Computed values

compound, space group, system, functional, remark, highest zone-center phonon frequency [cm⁻¹]
InGa3P3Sb, P3m1, -, PBEsol, without LO-TO splitting, 362
tetragonal K2AgSbO4, #82, -, PBEsol, without LO-TO splitting, 662
monoclinic In2Ga4AsP3Sb2, #5, -, r2SCAN, without LO-TO splitting, 332
monoclinic ordered MgBr0.5I1.5, #6, "ε_[010] = +1.5%, uniaxial", LDA, without LO-TO splitting, 275